{"formula": "BaSrZn", "sg": "P4/mmm", "xc": "r²SCAN", "log moment slope with log volume": 1.50}
{"formula": "BaCa3Al8", "sg": "R3m", "xc": "r²SCAN", "colour CIELAB (L*)": 80, "colour CIELAB (a*)": 4, "colour CIELAB (b*)": -2, "colour CIELAB (C*)": 4}